formula; space group; case; theory; formation energy with the Fermi level at midgap [eV]
Mg₄P₆N₁₂S; I4̄3m; Mg monovacancy (V_Mg), in the growth regime where the defect forms most readily; r²SCAN with HSE06 band edges; 2.31